Task: estimate the DD-r2SCAN result for a complex of Hf-site Mg and an O-site vacancy in monoclinic HfO2 [P21/c, no. 14] (on the O site with 3 Hf neighbours at a mean 2.08 Å, net spin 1 μB at charge +1 and 0 μB at charge 0) (remark: one charge is never the lowest (negative U); from an extrapolated curve; such barriers missed their lab check, and real ones can be far lower).
Answer: Eb (Marcus), electron capture, q = +1 2.49 eV

Task: estimate the HISS result for C on N's site next to a vacancy of N in beta-Si3N4 [P63/m] (on the N site with 3 Si neighbours at a mean 1.73 Å and the N site with 3 Si neighbours at a mean 1.74 Å, net spin 0 μB at charge +2 and 1 μB at charge +1, in a metastable form at charge +1) (remark: one charge is never the lowest (negative U); such barriers missed their lab check, and real ones can be far lower).
Answer: Eb (Marcus), electron capture, q = +2 0.88 eV, height of the crossing point above the initial-state minimum in the configuration coordinate diagram, hole capture at q = +1 0.01 eV and Marcus barrier for hole capture in charge state +1 0.00 eV